{"formula": "barium hexaferrite (BaFe12O19)", "xc": "r²SCAN", "remark": "with HSE06's ε∞", "highest zone-centre mode frequency (LO/TO splitting included) [cm-1]": 723}
{"formula": "As3Sn4", "sg": "R-3m, rhombohedral", "xc": "revPBE", "remark": "the same as without the splitting, since it is a metal in revPBE", "highest zone-centre mode frequency (LO/TO splitting included) [cm-1]": 161}
{"formula": "EuPd2Si2", "sg": "I4/mmm, tetragonal", "xc": "HSEsol", "remark": "the same as without the splitting, since it is a metal in HSEsol", "highest zone-centre mode frequency (LO/TO splitting included) [cm-1]": 353}
{"formula": "scheelite-type MoO4Sr", "xc": "RPBE", "highest zone-centre mode frequency (LO/TO splitting included) [cm-1]": 871}
{"formula": "pyrochlore O7Ti2Y2", "sg": "Fd-3m, cubic", "xc": "r2SCAN, harmonic", "highest zone-centre mode frequency (LO/TO splitting included) [cm-1]": 785}
{"formula": "hcp Zn", "sg": "P63/mmc", "xc": "PBEsol, harmonic, on the crystal relaxed again in that", "remark": "the same as without the splitting, since it has no polar mode", "highest zone-centre mode frequency (LO/TO splitting included) [cm-1]": 158}
{"formula": "BiITe", "sg": "P3m1, trigonal", "xc": "r2SCAN+D4", "highest zone-centre mode frequency (LO/TO splitting included) [cm-1]": 155}
{"formula": "corundum-type Mg4Ta2O9", "sg": "P-3c1", "xc": "revPBE+D3", "highest zone-centre mode frequency (LO/TO splitting included) [cm-1]": 803}
{"formula": "Cl5KPb2", "sg": "P21/c, monoclinic", "xc": "HSE06", "remark": "it relaxed far from the starting structure", "highest zone-centre mode frequency (LO/TO splitting included) [cm-1]": 227}
{"formula": "Mn3O4", "sg": "I41/amd, tetragonal", "xc": "r2SCAN+D4", "remark": "with HSE06's ε∞", "highest zone-centre mode frequency (LO/TO splitting included) [cm-1]": 710}
{"formula": "orthorhombic PdSe2", "sg": "Pbca", "xc": "r2SCAN0", "highest zone-centre mode frequency (LO/TO splitting included) [cm-1]": 293}
{"formula": "diamond-cubic Ge", "sg": "Fd-3m", "experiment": "zone-centre LO phonon 298 cm⁻¹ (diamond, 290 K)", "xc": "SCAN", "remark": "the same as without the splitting, since it has no polar mode", "highest zone-centre mode frequency (LO/TO splitting included) [cm-1]": 298}